Calculated properties

| formula | system | method | remark | ¹¹⁵In C_Q [MHz] | η (EFG) |
|---|---|---|---|---|---|
| amorphous InGaZnO4 | In atom (bonded to 6 O; 3.83 Å from the defect) at an O vacancy holding one H (charge +1; as H on metal; the missing O was bonded to 1 In, 1 Ga and 2 Zn; nearest metals Ga at 2.0 Å, Zn at 2.2 Å, Zn at 2.4 Å, In at 3.0 Å and Ga at 3.1 Å) | r2SCAN | such values missed their lab check, which had only other elements; a learned potential made the glass | 163 | 0.86 |